amorphous In-Ga-Zn-O (In:Ga:Zn = 1:3:6), nearest metal to an H on metal at an O vacancy holding two H (charge 0) / r²SCAN (remark: such values missed their lab check; a learned potential made the glass; some sites include a lasting rearrangement of the glass) / mean absolute ⁷¹Ga quadrupolar coupling constant C_Q over 4 sites where that atom is Ga: 22.9 MHz / lowest absolute value of e²qQ/h (C_Q) for ⁷¹Ga among 4 such sites occupied by gallium: 14.4 MHz / maximum absolute ⁷¹Ga quadrupolar coupling constant C_Q among 4 sites where that atom is Ga: 30.8 MHz / 1σ spread in the absolute ⁷¹Ga quadrupole coupling constant C_Q across 4 sites where the atom is Ga: 8.4 MHz
single platinum adatom at a close-packed step of Mo(110) / RPBE (remark: the same calculation in r2SCAN+rVV10 missed its lab check on metal adatoms) / atomic adsorption energy at the ascending step edge, relative to the free atom (negative if bound): -5.929 eV
Al / r2SCAN + SOC (remark: not checked against measurements) / combined area of the spin-up and spin-down Fermi surfaces: 57.5 Å⁻² / ⟨v$_F$⟩: 16.6 ×10⁵ m/s / Fermi-level DOS per atom: 0.374 states/(eV atom)
amorphous Si$_3$N$_4$ with surface densities of 4.3 NH$_2$ and 4.3 NH per nm², reaction Ru(cymene)(chd) → Ru(cymene)* + chd (Ru(cymene)(chd) = (1,3-cyclohexadiene)(p-cymene)ruthenium), 1.16 nm² cell / rev-vdW-DF2//r2SCAN+rVV10 (remark: r2SCAN+rVV10 missed its lab check on barriers; a lower path may exist; its edge-sharing tetrahedra may be unusually reactive; one patch of a glass that a learned potential made; the slab has a lower form) / E$_a$ from the adsorbed state: 2.92 eV / E$_{TS}$ relative to the separated reactants: 2.03 eV
Al(Me-amd)(CH3)2 adsorbed on Co(0001), Me-amd: N,N'-dimethylacetamidinate / rev-vdW-DF2 (remark: this method missed its lab check on binding energies) / free energy of adsorption with harmonic vibrational contributions at 200 °C and 10 Pa: 0.00 eV / free energy of adsorption with harmonic vibrational contributions at 300 °C and 10 Pa: 0.34 eV / free energy of adsorption with harmonic vibrational contributions at 400 °C and 10 Pa: 0.68 eV
substitutional Sr on the Hf site with a paired O vacancy at the 180° domain boundary on the (010) plane in polar Pca2₁ Hf$_{0.5}$Zr$_{0.5}$O$_2$, with the tetragonal pattern reversed and the polar layers in register, which is locally Pbca, cations ordered in planes that alternate along c, charge 0, defect at (0, 0, 0) and (0.25, -0.25, 0.25) of the non-polar parent's cell, 3-fold O site, one defect per 53 Å² of wall / r2SCAN+rVV10 (remark: not checked against measurements) / E$_b$ to the domain wall (positive if attractive): 0.121 eV / magnitude of the energy change of the defect from one domain to the other: 0.000 eV
InGaZnO$_4$ in a low-density amorphous state at 5.53 g/cm³, O atom (bonded to 3 In, 1 Ga and 1 Zn; to 2 In, 1 Ga and 1 Zn without the defect; 3.81 Å from the defect) at interstitial H (charge +1; as a hydroxyl; nearest metals Zn at 2.3 Å, Ga at 2.5 Å, In at 2.6 Å, Zn at 2.8 Å and In at 2.9 Å) / LAK on r2SCAN geometries (remark: such values missed their lab check; a learned potential made the glass) / ¹⁷O quadrupole coupling constant (C_Q): -1.83 MHz
gas-phase silylation Ti(N(CH3)2)3Cp + SiH4 → Ti(N(CH3)2)2(SiH3)Cp + HN(CH3)2 / PBE0-D3(BJ)//ωB97X-D3(BJ) (remark: not checked against measurements) / enthalpic barrier at 298 K from infinitely separated reactants along the singlet reaction path: 105.5 kJ mol⁻¹